Relaxed structures from a DFT study of C on Si's site next to Ti on Si's site in Si3N4 (P63/m)

They can include metastable forms and reference structures, such as a clean host or a free molecule. Learned potentials proposed many of the starting structures, and made any amorphous part.

A periodic cell (CN96Si70Ti, charge +1, net moment 1 μB), relaxed in HSE06:
168
Lattice="0 -13.1593 0 11.3963 -6.5797 0 -3.7988 6.5797 11.6104" pbc="T T T"
N 8.62 -15.337 0.729
Si 5.391 -14.671 0.732
Si 10.03 -14.328 0.708
N 5.194 -12.947 0.735
N 8.993 -11.256 0.724
N 1.389 -11.177 0.725
Si -0.206 -10.498 0.719
Si 7.422 -10.546 0.74
N 0.008 -8.789 0.709
N 4.775 -8.763 0.722
Si 1.591 -8.103 0.719
Si 9.24 -8.107 0.736
N 1.419 -6.381 0.728
N 8.91 -6.391 0.735
Si 3.586 -3.917 0.736
N 1.047 -2.188 0.722
N 3.811 -2.202 0.732
Si 2.434 -1.15 0.724
N 7.689 -8.847 0.839
N 5.173 -4.662 0.762
Ti 6.245 -7.645 0.857
N 10.375 -17.582 2.167
Si 7.807 -15.834 2.177
N 6.226 -15.128 2.181
N 10.022 -13.398 2.167
N 2.4 -13.338 2.166
Si 5.18 -12.002 2.186
Si 9.835 -11.683 2.174
Si 2.222 -11.614 2.179
N 6.592 -11.006 2.182
N 3.823 -10.92 2.228
Si 4.004 -9.207 2.186
N 2.424 -8.533 2.188
N 10.094 -8.507 2.175
Si 1.387 -5.436 2.182
Si 8.968 -5.429 2.187
N 0.012 -4.395 2.178
N 2.779 -4.402 2.191
N 7.577 -4.403 2.194
Si 0.249 -2.685 2.176
Si 5.96 -4.985 2.279
N 5.873 -6.744 2.571
N 8.615 -15.354 3.631
Si 5.387 -14.676 3.634
Si 10.016 -14.328 3.628
N 5.204 -12.951 3.63
N 8.986 -11.291 3.62
N 1.376 -11.179 3.625
Si -0.216 -10.498 3.624
Si 7.432 -10.549 3.619
N -0.004 -8.788 3.627
N 7.694 -8.847 3.601
Si 1.573 -8.098 3.637
Si 9.24 -8.087 3.621
N 1.411 -6.378 3.638
N 9.005 -6.374 3.629
Si 3.533 -3.842 3.648
N 1.045 -2.181 3.63
N 3.782 -2.147 3.631
Si 2.413 -1.114 3.625
N 4.815 -8.531 3.679
C 5.561 -7.371 3.731
N 5.146 -4.451 3.679
N 5.917 -6.807 4.945
N 3.811 -10.934 5.05
Si 5.18 -12 5.073
Si 2.21 -11.618 5.078
N 6.583 -10.986 5.062
Si 3.991 -9.229 5.115
N 2.415 -8.542 5.088
N -1.397 -6.806 5.085
Si 1.374 -5.429 5.089
Si 8.977 -5.43 5.076
Si -1.58 -5.087 5.08
Si 5.967 -5.006 5.074
N -0.002 -4.39 5.08
N 2.76 -4.39 5.094
N 7.578 -4.411 5.081
Si 0.228 -2.679 5.078
Si 7.803 -2.682 5.084
N 6.227 -1.962 5.085
N -1.342 -1.948 5.079
N 2.389 -0.178 5.079
N -1.022 2.168 5.079
N 7.581 -8.752 6.402
N 8.615 -15.349 6.531
N 5.2 -12.945 6.524
N 1.378 -11.177 6.53
N 8.97 -11.185 6.521
Si -0.214 -10.49 6.532
Si 7.387 -10.487 6.507
N -0.004 -8.778 6.539
N 4.799 -8.773 6.549
Si 1.579 -8.096 6.545
Si 9.19 -8.09 6.509
Si 6.166 -7.753 6.461
Si -1.383 -7.744 6.535
N 1.408 -6.374 6.541
N 8.977 -6.374 6.524
N 5.158 -4.611 6.537
Si 3.572 -3.895 6.543
N 1.028 -2.175 6.527
N 3.799 -2.185 6.534
Si 5.389 -1.51 6.533
Si 2.419 -1.143 6.521
N 6.187 -6.796 7.916
Si 5.177 -12.001 7.977
N 3.793 -10.969 7.985
N 6.578 -10.974 7.964
Si 3.993 -9.26 8.002
N 2.42 -8.546 7.991
N -1.416 -6.784 7.978
Si 1.376 -5.422 7.991
Si -1.593 -5.06 7.977
Si 6.005 -5.067 7.976
N -0.004 -4.383 7.982
N 2.777 -4.399 7.996
N 7.59 -4.389 7.981
Si 0.209 -2.669 7.971
Si 7.805 -2.675 7.984
N -1.385 -1.971 7.963
N 6.225 -1.962 7.984
N 2.386 -0.202 7.968
Si -2.427 1.153 7.981
Si 2.201 1.519 7.985
N -1.021 2.165 7.981
Si 7.385 -10.499 9.425
N -0.006 -8.766 9.437
N 7.596 -8.784 9.39
N 4.816 -8.747 9.431
Si 1.584 -8.095 9.441
Si -1.383 -7.728 9.431
Si 6.223 -7.739 9.393
N 1.409 -6.371 9.441
N -2.427 -4.615 9.431
N 5.175 -4.628 9.432
Si 3.595 -3.912 9.444
N 1.014 -2.168 9.425
Si -2.213 -1.521 9.418
Si 5.395 -1.513 9.437
Si 2.423 -1.152 9.415
N -2.397 0.2 9.429
N 5.205 0.21 9.43
N 1.37 1.999 9.432
Si -0.22 2.681 9.432
N -2.775 4.399 9.43
N 3.805 -2.194 9.461
N 2.411 -0.159 10.817
Si 5.159 -12.004 10.882
N 6.581 -11.009 10.884
N 3.799 -10.945 10.891
Si 4.013 -9.235 10.887
N 2.426 -8.541 10.892
N -1.407 -6.784 10.884
N 6.211 -6.806 10.856
Si 1.383 -5.424 10.89
Si -1.588 -5.063 10.881
Si 6.024 -5.085 10.875
N 0.003 -4.388 10.886
N 2.792 -4.408 10.899
N 7.606 -4.393 10.883
Si 0.195 -2.677 10.863
Si 7.827 -2.681 10.884
N -1.381 -1.97 10.872
N 6.248 -1.954 10.885
Si -2.412 1.146 10.884
Si 2.21 1.551 10.876
N -1.01 2.165 10.889

A periodic cell (CN96Si70Ti), relaxed in HSE06:
168
Lattice="0 -13.1593 0 11.3963 -6.5797 0 -3.7988 6.5797 11.6104" pbc="T T T"
N 8.614 -15.344 0.724
Si 5.398 -14.679 0.723
Si 10 -14.297 0.723
N 5.192 -12.956 0.722
N 1.371 -11.181 0.728
N 8.964 -11.193 0.704
Si -0.215 -10.473 0.724
Si 7.382 -10.495 0.715
N -0.008 -8.756 0.737
N 4.824 -8.761 0.742
N 7.613 -8.785 0.739
Si 1.589 -8.095 0.746
Si 9.201 -8.104 0.671
N 1.401 -6.373 0.736
N 9.005 -6.378 0.716
Si 3.596 -3.926 0.742
N 1.058 -2.186 0.708
N 3.818 -2.209 0.728
Si 2.446 -1.154 0.722
Si 6.227 -7.763 0.817
N 5.163 -4.685 0.767
N 10.067 -8.591 2.053
N 10.372 -17.551 2.171
Si 7.795 -15.863 2.169
N 6.228 -15.127 2.174
N 2.402 -13.352 2.176
N 9.937 -13.334 2.182
Si 5.155 -12.007 2.172
Si 2.206 -11.623 2.185
Si 9.782 -11.594 2.175
N 6.557 -10.992 2.16
N 3.797 -10.936 2.204
Si 4.034 -9.214 2.2
N 2.431 -8.541 2.195
Si 1.369 -5.429 2.186
Si 8.979 -5.42 2.167
Si 5.988 -5.148 2.231
N -0.005 -4.389 2.187
N 2.763 -4.399 2.185
N 7.568 -4.424 2.167
Si 0.245 -2.681 2.155
N 6.137 -6.905 2.363
N 8.612 -15.369 3.62
Si 5.387 -14.679 3.621
Si 9.99 -14.307 3.619
N 5.192 -12.954 3.624
N 1.358 -11.186 3.636
N 8.937 -11.014 3.623
Si -0.227 -10.477 3.633
Si 7.264 -10.412 3.624
N -0.015 -8.759 3.629
N 7.281 -8.666 3.629
N 4.877 -8.641 3.633
Ti 9.125 -8.181 3.632
Si 1.581 -8.096 3.636
C 6.116 -7.769 3.632
N 1.397 -6.376 3.633
N 9.027 -6.317 3.631
N 5.146 -4.614 3.629
Si 3.572 -3.899 3.631
N 1.012 -2.159 3.634
N 3.793 -2.187 3.63
Si 2.419 -1.138 3.637
N 6.137 -6.906 4.901
Si 5.988 -5.149 5.028
Si 5.154 -12.006 5.076
Si 2.206 -11.623 5.089
N 6.556 -10.991 5.088
N 3.797 -10.935 5.057
Si 4.033 -9.214 5.067
N 2.431 -8.541 5.077
N -1.459 -6.754 5.055
Si 1.37 -5.43 5.08
Si 8.979 -5.42 5.095
Si -1.614 -5.014 5.069
N -0.004 -4.389 5.076
N 2.763 -4.4 5.078
N 7.567 -4.425 5.086
Si 0.246 -2.681 5.114
Si 7.796 -2.705 5.072
N 6.228 -1.968 5.067
N 2.403 -0.193 5.099
N -1.024 2.187 5.095
N -1.329 -2.012 5.211
Si 6.225 -7.762 6.448
N 8.617 -15.346 6.514
N 5.191 -12.955 6.525
N 1.372 -11.185 6.548
N 8.963 -11.19 6.537
Si -0.213 -10.476 6.543
Si 7.381 -10.493 6.532
N -0.007 -8.758 6.52
N 4.822 -8.76 6.527
N 7.612 -8.784 6.52
Si 1.589 -8.097 6.529
Si -1.395 -7.719 6.51
N 1.403 -6.374 6.53
N 9.005 -6.378 6.547
N 5.164 -4.686 6.492
Si 3.596 -3.927 6.52
N 3.819 -2.209 6.531
Si 5.398 -1.519 6.515
Si 9.202 -8.103 6.591
N 1.058 -2.184 6.562
Si 2.447 -1.153 6.555
N 6.208 -6.804 7.921
Si 5.173 -12.005 7.977
N 3.796 -10.965 7.978
N 6.576 -10.988 7.982
Si 4.011 -9.253 7.975
N 2.427 -8.548 7.978
N -1.411 -6.783 7.972
Si 1.38 -5.426 7.98
Si -1.588 -5.058 7.983
Si 6.013 -5.083 7.952
N 0.003 -4.382 7.987
N 2.787 -4.413 7.975
N 7.596 -4.389 7.979
Si 0.227 -2.667 8.006
Si 7.816 -2.677 7.972
N -1.358 -1.962 8.036
N 6.235 -1.967 7.96
N 2.407 -0.208 8.016
Si -2.419 1.153 7.995
Si 2.208 1.515 8.001
N -1.015 2.174 7.995
Si 7.388 -10.488 9.432
N 0.007 -8.777 9.432
N 4.821 -8.752 9.422
N 7.604 -8.774 9.434
Si 1.594 -8.099 9.431
Si -1.371 -7.734 9.424
Si 6.225 -7.735 9.401
N 1.405 -6.377 9.43
N -2.425 -4.615 9.435
N 5.177 -4.627 9.407
Si 3.595 -3.916 9.423
N 3.81 -2.201 9.437
Si 5.397 -1.518 9.405
N -2.395 0.207 9.449
N 5.205 0.205 9.425
Si -0.206 2.666 9.448
N -2.768 4.402 9.42
N 1.03 -2.172 9.463
Si -2.204 -1.515 9.467
Si 2.435 -1.157 9.479
N 1.375 1.95 9.461
N 6.24 -1.964 10.839
Si 5.178 -12.006 10.878
N 3.797 -10.968 10.882
N 6.579 -10.982 10.883
Si 4.016 -9.254 10.876
N 2.433 -8.547 10.881
N -1.396 -6.785 10.88
N 6.185 -6.787 10.864
Si 1.376 -5.428 10.88
Si -1.591 -5.061 10.888
Si 6.01 -5.062 10.867
N -0.001 -4.386 10.894
N 2.782 -4.413 10.874
N 7.599 -4.383 10.888
Si 0.214 -2.673 10.905
Si 7.823 -2.67 10.874
N -1.369 -1.966 10.914
Si -2.42 1.156 10.897
Si 2.214 1.497 10.917
N -1.013 2.168 10.897
N 2.415 -0.223 10.956

A periodic cell (CN96Si70Ti, charge -1, net moment 1 μB), relaxed in HSE06:
168
Lattice="0 -13.1593 0 11.3963 -6.5797 0 -3.7988 6.5797 11.6104" pbc="T T T"
N 8.612 -15.284 0.739
Si 5.396 -14.66 0.739
Si 2.454 -14.294 0.718
Si 10.049 -14.325 0.737
N 5.195 -12.943 0.734
N 8.99 -11.378 0.732
N 1.388 -11.174 0.719
Si 7.463 -10.573 0.732
Si -0.213 -10.502 0.722
N 8.031 -8.957 0.724
N 0.021 -8.788 0.724
N 4.874 -8.749 0.717
C 9.337 -8.667 0.723
Si 1.617 -8.118 0.714
Ti 6.65 -7.53 0.72
N 1.433 -6.386 0.718
N 8.752 -6.331 0.724
N 5.183 -4.595 0.725
Si 3.602 -3.905 0.722
N 1.086 -2.199 0.719
N 3.814 -2.187 0.727
N 10.001 -8.632 1.958
Si 4.067 -9.219 2.133
Si 8.917 -5.419 2.118
Si 0.248 -2.703 2.126
N 10.368 -17.579 2.161
Si 7.809 -15.787 2.196
N 6.221 -15.089 2.199
N 10.049 -13.4 2.207
N 2.393 -13.344 2.158
Si 5.178 -11.997 2.187
Si 9.831 -11.696 2.19
Si 2.229 -11.612 2.167
N 3.816 -10.951 2.191
N 6.603 -11.005 2.171
N 2.445 -8.552 2.173
Si 1.404 -5.446 2.173
Si 6.01 -5.001 2.22
N 0.016 -4.407 2.169
N 2.785 -4.398 2.18
N 7.586 -4.31 2.226
N 6.203 -6.662 2.388
Si 9.149 -8.102 3.506
N 5.203 -12.951 3.644
N 1.376 -11.189 3.614
N 8.975 -11.2 3.619
Si -0.217 -10.506 3.606
Si 7.384 -10.49 3.623
N 0.013 -8.793 3.64
N 4.816 -8.761 3.649
N 7.572 -8.771 3.591
Si 1.607 -8.117 3.621
N 1.422 -6.386 3.631
N 9.034 -6.384 3.58
Si 3.575 -3.886 3.642
N 3.77 -2.172 3.631
N 0.976 -2.147 3.584
Si 2.397 -1.133 3.599
N 8.613 -15.305 3.658
Si 5.374 -14.675 3.655
Si 10.04 -14.332 3.656
Si 6.188 -7.707 3.682
N 5.163 -4.528 3.673
Si 8.98 -5.445 5.042
Si 0.183 -2.675 5.039
N -1.405 -1.984 4.987
N 2.368 -0.201 5.048
Si 5.176 -12.013 5.098
Si 2.202 -11.634 5.067
N 3.796 -10.976 5.097
N 6.581 -10.994 5.08
Si 4.009 -9.261 5.085
N 2.424 -8.557 5.088
N -1.4 -6.786 5.096
N 6.168 -6.779 5.144
Si 1.375 -5.433 5.08
Si -1.595 -5.065 5.079
Si 5.999 -5.054 5.095
N -0.006 -4.392 5.058
N 2.764 -4.397 5.09
N 7.601 -4.397 5.086
Si 7.798 -2.678 5.095
N 6.21 -1.973 5.116
N -1.023 2.168 5.063
N 1.366 -11.177 6.511
N 8.965 -11.19 6.527
Si -0.221 -10.486 6.514
Si 7.377 -10.492 6.536
N -0.013 -8.771 6.535
N 4.81 -8.767 6.549
N 7.586 -8.779 6.517
Si 1.586 -8.105 6.534
Si 9.178 -8.111 6.475
Si -1.393 -7.735 6.546
N 1.408 -6.378 6.534
N 9.014 -6.386 6.503
Si 3.58 -3.907 6.542
N 0.994 -2.179 6.486
N 3.781 -2.193 6.539
Si 2.396 -1.156 6.486
N 8.591 -15.326 6.557
N 5.213 -12.964 6.555
Si 6.205 -7.739 6.56
N 5.166 -4.602 6.554
Si 5.376 -1.528 6.583
N -1.382 -1.981 7.934
N 2.364 -0.2 7.905
Si 5.18 -12.027 8.016
N 3.8 -10.982 7.993
N 6.578 -10.999 7.989
Si 4.003 -9.264 7.999
N 2.419 -8.548 7.99
N -1.429 -6.779 7.988
N 6.202 -6.786 8.002
Si 1.376 -5.427 7.987
Si -1.595 -5.055 7.98
Si 6.004 -5.065 7.996
N -0.004 -4.392 7.96
N 2.78 -4.408 7.996
N 7.595 -4.392 7.99
Si 0.204 -2.676 7.957
Si 7.782 -2.674 8.009
Si -2.421 1.142 7.96
Si 2.198 1.525 7.966
N -1.037 2.184 7.965
N 6.192 -1.984 8.068
Si 7.38 -10.508 9.447
N 7.611 -8.796 9.418
N -0.028 -8.75 9.434
N 4.818 -8.73 9.434
Si 1.576 -8.093 9.439
Si 6.242 -7.754 9.434
Si -1.401 -7.711 9.445
N 1.402 -6.368 9.438
N -2.423 -4.611 9.433
N 1.012 -2.177 9.394
Si -2.194 -1.539 9.411
Si 2.388 -1.126 9.368
N -2.374 0.192 9.412
N 1.361 2.051 9.388
Si -0.226 2.695 9.413
N 5.177 -4.618 9.456
Si 3.587 -3.909 9.452
N 3.772 -2.19 9.47
N 5.236 0.194 9.478
N -2.823 4.435 9.464
Si 5.351 -1.522 9.551
N 2.404 -0.081 10.663
N 3.786 -10.89 10.846
Si 2.21 1.578 10.84
N 6.569 -11.001 10.893
Si 4.01 -9.209 10.892
N 2.424 -8.509 10.892
N -1.406 -6.764 10.887
N 6.252 -6.82 10.879
Si 1.379 -5.415 10.893
Si 6.033 -5.116 10.884
Si -1.57 -5.032 10.882
N 0.017 -4.37 10.868
N 2.804 -4.424 10.903
N 7.614 -4.407 10.883
Si 0.266 -2.638 10.912
N -1.356 -1.973 10.863
Si -2.394 1.132 10.872
Si 5.118 1.16 10.94
N -1.015 2.182 10.875
Si -3.55 3.876 10.923
N 6.202 -2.053 11.098

A periodic cell (CN96Si70Ti, charge -1, net moment 1 μB), relaxed in HSE06:
168
Lattice="0 -13.1593 0 11.3963 -6.5797 0 -3.7988 6.5797 11.6104" pbc="T T T"
N 8.627 -15.314 0.737
Si 5.408 -14.671 0.735
Si 10.04 -14.317 0.737
N 5.239 -12.944 0.73
N 8.997 -11.303 0.732
N 1.398 -11.175 0.718
Si -0.201 -10.507 0.722
Si 7.506 -10.441 0.729
N 0.01 -8.79 0.726
N 7.99 -8.797 0.723
N 4.788 -8.748 0.72
Si 1.605 -8.103 0.718
C 9.25 -8.144 0.723
Ti 6.46 -7.606 0.722
N 8.924 -6.562 0.723
N 1.408 -6.37 0.721
N 5.187 -4.611 0.725
Si 3.605 -3.909 0.723
N 1.059 -2.18 0.718
N 3.818 -2.188 0.724
Si 2.443 -1.145 0.716
N 10.005 -8.456 2.005
Si 0.182 -2.642 2.123
N 10.38 -17.62 2.154
Si 7.826 -15.834 2.183
N 6.235 -15.132 2.191
N 10.026 -13.382 2.199
N 2.397 -13.35 2.156
Si 5.215 -11.976 2.171
Si 9.825 -11.665 2.185
Si 2.236 -11.623 2.167
N 3.822 -10.959 2.192
N 6.614 -10.94 2.155
Si 4.033 -9.228 2.155
N 2.423 -8.55 2.181
Si 8.962 -5.493 2.151
Si 1.384 -5.416 2.176
Si 6.016 -5.026 2.214
N 0.001 -4.368 2.174
N 2.791 -4.403 2.18
N 7.628 -4.384 2.154
N 6.21 -6.678 2.399
Si 9.168 -8.091 3.536
N 8.616 -15.333 3.644
Si 5.387 -14.674 3.639
Si 10.026 -14.327 3.644
N 5.238 -12.943 3.622
N 1.378 -11.188 3.612
N 8.975 -11.189 3.623
Si -0.216 -10.51 3.608
Si 7.39 -10.472 3.625
N -0.001 -8.793 3.63
N 7.586 -8.762 3.632
Si 1.59 -8.106 3.625
N 1.404 -6.376 3.629
N 9.016 -6.379 3.625
Si 3.584 -3.883 3.636
N 3.781 -2.168 3.624
N 0.978 -2.149 3.587
Si 2.396 -1.14 3.595
N 4.811 -8.755 3.651
Si 6.199 -7.713 3.7
N 5.18 -4.524 3.664
Si 0.19 -2.673 5.042
N -1.395 -1.978 5.012
N 2.373 -0.199 5.042
Si 5.183 -12.008 5.08
Si 2.205 -11.635 5.065
N 3.798 -10.974 5.091
N 6.582 -10.984 5.078
Si 4.005 -9.257 5.087
N 2.419 -8.55 5.087
N -1.411 -6.787 5.088
Si 1.377 -5.427 5.081
Si 8.973 -5.429 5.067
Si -1.594 -5.061 5.077
Si 5.998 -5.052 5.097
N -0.004 -4.39 5.067
N 2.774 -4.399 5.084
N 7.595 -4.388 5.081
Si 7.799 -2.672 5.092
N 6.218 -1.962 5.104
N -1.022 2.17 5.068
N 6.166 -6.775 5.155
N 8.6 -15.329 6.549
N 5.21 -12.957 6.536
N 1.369 -11.174 6.51
N 8.967 -11.188 6.528
Si -0.217 -10.482 6.518
Si 7.381 -10.486 6.534
N -0.009 -8.767 6.533
N 7.587 -8.773 6.534
Si 1.586 -8.097 6.536
Si 9.179 -8.105 6.488
Si -1.391 -7.732 6.541
N 1.409 -6.372 6.537
N 9.01 -6.378 6.517
Si 3.582 -3.902 6.539
N 1 -2.179 6.491
N 3.786 -2.188 6.523
Si 2.4 -1.154 6.48
N 4.809 -8.765 6.55
Si 6.204 -7.736 6.57
N 5.168 -4.597 6.554
Si 5.38 -1.522 6.566
N -1.385 -1.974 7.948
N 2.363 -0.197 7.898
Si 5.173 -12.011 7.989
N 3.794 -10.972 7.993
N 6.579 -10.996 7.985
Si 4.001 -9.258 7.998
N 2.422 -8.54 7.99
N -1.422 -6.78 7.985
N 6.186 -6.785 8.013
Si 1.384 -5.423 7.992
Si -1.592 -5.056 7.979
Si 6.004 -5.059 7.998
N -0.001 -4.391 7.966
N 2.782 -4.4 7.993
N 7.596 -4.389 7.983
Si 0.203 -2.674 7.959
Si 7.791 -2.671 8.004
N 6.205 -1.976 8.04
Si -2.42 1.15 7.972
Si 2.197 1.525 7.965
N -1.026 2.183 7.972
Si 7.381 -10.513 9.445
N 4.82 -8.759 9.444
N 7.596 -8.796 9.433
N -0.018 -8.746 9.435
Si 1.589 -8.092 9.446
Si -1.402 -7.717 9.442
Si 6.227 -7.749 9.447
N 1.437 -6.361 9.45
N -2.421 -4.612 9.433
Si 3.592 -3.891 9.445
N 1.009 -2.174 9.397
N 3.787 -2.181 9.426
Si -2.21 -1.528 9.416
Si 2.399 -1.134 9.353
N -2.393 0.202 9.424
N 5.218 0.2 9.432
N 1.379 2.055 9.398
Si -0.216 2.698 9.421
N 5.178 -4.605 9.453
Si 5.37 -1.512 9.519
N -2.82 4.433 9.458
N 2.411 -0.099 10.655
Si 2.217 1.552 10.847
N 3.829 -10.966 10.917
N 6.582 -11.042 10.9
Si 4.027 -9.257 10.902
N 2.437 -8.552 10.891
N -1.401 -6.77 10.885
N 6.228 -6.802 10.887
Si 1.416 -5.395 10.9
Si 6.027 -5.084 10.89
Si -1.563 -5.044 10.88
N 0.023 -4.379 10.866
N 2.815 -4.36 10.915
N 7.6 -4.367 10.88
Si 0.233 -2.647 10.895
Si 7.78 -2.641 10.925
N -1.377 -1.971 10.864
Si 5.163 1.086 10.906
Si -2.414 1.163 10.877
N -1.008 2.178 10.877
N 6.206 -1.877 11.048

A periodic cell (CN96Si70Ti, charge +1, net moment 1 μB), relaxed in DD-r2SCAN (24.8% exact exchange):
168
Lattice="0 -13.1054 0 11.3496 -6.5527 0 -3.7832 6.5527 11.5686" pbc="T T T"
N 8.58 -15.273 0.729
Si 5.365 -14.607 0.732
Si 9.984 -14.269 0.709
N 5.168 -12.89 0.735
N 8.954 -11.209 0.724
N 1.381 -11.132 0.726
Si -0.206 -10.454 0.719
Si 7.39 -10.502 0.739
N 0.005 -8.751 0.711
N 4.75 -8.728 0.722
Si 1.58 -8.066 0.72
Si 9.197 -8.07 0.735
N 1.41 -6.351 0.728
N 8.868 -6.361 0.736
Si 3.571 -3.901 0.736
N 1.037 -2.179 0.722
N 3.791 -2.192 0.732
Si 2.419 -1.147 0.724
N 7.655 -8.81 0.835
N 5.151 -4.643 0.762
Ti 6.218 -7.613 0.854
N 10.33 -17.507 2.162
Si 7.769 -15.766 2.172
N 6.195 -15.062 2.176
N 2.386 -13.285 2.161
N 9.977 -13.344 2.163
Si 5.156 -11.949 2.181
Si 2.21 -11.568 2.174
Si 9.792 -11.636 2.169
N 6.563 -10.958 2.176
N 3.804 -10.875 2.223
Si 3.983 -9.169 2.18
N 2.41 -8.496 2.184
N 10.045 -8.469 2.17
Si 1.379 -5.41 2.177
Si 8.928 -5.402 2.182
N 0.008 -4.375 2.173
N 2.766 -4.381 2.186
N 7.542 -4.382 2.189
Si 0.241 -2.672 2.171
Si 5.933 -4.964 2.274
N 5.85 -6.715 2.565
N 8.575 -15.29 3.621
Si 5.36 -14.61 3.623
Si 9.971 -14.27 3.618
N 5.179 -12.894 3.62
N 8.947 -11.244 3.61
N 1.369 -11.133 3.615
Si -0.216 -10.454 3.614
Si 7.397 -10.51 3.61
N -0.007 -8.75 3.617
N 7.662 -8.812 3.595
Si 1.563 -8.061 3.627
Si 9.201 -8.046 3.612
N 1.401 -6.348 3.628
N 8.963 -6.343 3.619
Si 3.519 -3.826 3.638
N 1.034 -2.171 3.62
N 3.763 -2.137 3.621
Si 2.397 -1.111 3.614
N 4.792 -8.499 3.668
C 5.536 -7.342 3.721
N 5.124 -4.434 3.669
N 5.891 -6.78 4.932
N 3.791 -10.887 5.035
N 6.554 -10.939 5.048
Si 5.156 -11.948 5.058
Si 2.198 -11.572 5.062
Si 3.969 -9.189 5.101
N 2.4 -8.504 5.073
N -1.394 -6.779 5.07
Si 1.366 -5.403 5.074
Si 8.937 -5.403 5.061
Si -1.577 -5.067 5.065
Si 5.94 -4.985 5.059
N -0.006 -4.37 5.064
N 2.748 -4.369 5.078
N 7.543 -4.39 5.066
Si 0.221 -2.666 5.063
Si 7.765 -2.667 5.068
N 6.196 -1.951 5.069
N -1.343 -1.937 5.064
N 2.375 -0.179 5.063
N -1.02 2.162 5.063
N 7.547 -8.716 6.385
Si 6.137 -7.723 6.442
N 8.574 -15.286 6.51
N 5.174 -12.888 6.504
N 1.37 -11.131 6.509
N 8.932 -11.139 6.501
Si -0.214 -10.445 6.511
Si 7.355 -10.443 6.487
N -0.007 -8.741 6.518
N 4.774 -8.737 6.529
Si 1.568 -8.059 6.524
Si 9.147 -8.053 6.49
Si -1.383 -7.713 6.515
N 1.399 -6.344 6.52
N 8.937 -6.344 6.504
N 5.135 -4.591 6.517
Si 3.556 -3.878 6.523
N 1.017 -2.166 6.506
N 3.78 -2.174 6.513
Si 5.363 -1.5 6.512
Si 2.403 -1.139 6.5
N 6.549 -10.927 7.939
N 6.159 -6.769 7.891
Si 0.202 -2.657 7.945
N -1.385 -1.96 7.938
N 2.372 -0.202 7.941
Si 5.153 -11.949 7.951
N 3.774 -10.923 7.959
Si 3.971 -9.22 7.976
N 2.405 -8.508 7.965
N -1.413 -6.757 7.952
Si 1.369 -5.397 7.965
Si -1.589 -5.04 7.951
Si 5.978 -5.047 7.95
N -0.008 -4.364 7.955
N 2.764 -4.379 7.969
N 7.556 -4.37 7.956
Si 7.767 -2.662 7.959
N 6.193 -1.951 7.958
Si -2.419 1.152 7.955
Si 2.189 1.512 7.958
N -1.019 2.159 7.955
Si 7.353 -10.455 9.394
N -0.01 -8.729 9.406
N 4.791 -8.711 9.4
N 7.561 -8.746 9.361
Si 1.573 -8.058 9.41
Si -1.383 -7.697 9.4
Si 6.193 -7.708 9.363
N 1.398 -6.342 9.409
N -2.419 -4.596 9.4
N 5.152 -4.609 9.401
Si 3.579 -3.895 9.412
N 1.005 -2.16 9.393
N 3.786 -2.184 9.427
Si -2.209 -1.511 9.388
Si 5.368 -1.503 9.406
Si 2.407 -1.148 9.383
N -2.391 0.203 9.398
N 5.179 0.213 9.399
N 1.363 1.992 9.4
Si -0.22 2.671 9.401
N -2.769 4.381 9.399
Si 5.135 -11.951 10.845
N 6.552 -10.961 10.848
N -1.405 -6.757 10.848
N 6.182 -6.778 10.821
Si 5.997 -5.065 10.839
Si -1.584 -5.043 10.845
N -0.001 -4.369 10.849
N 7.571 -4.373 10.847
Si 0.189 -2.664 10.827
Si 7.789 -2.668 10.848
N -1.38 -1.959 10.836
N 6.217 -1.943 10.848
N 2.398 -0.157 10.776
Si -2.404 1.145 10.848
Si 2.198 1.544 10.839
N 3.779 -10.898 10.855
Si 3.99 -9.194 10.851
N 2.41 -8.503 10.856
Si 1.375 -5.398 10.853
N 2.778 -4.389 10.862
N -1.007 2.159 10.853
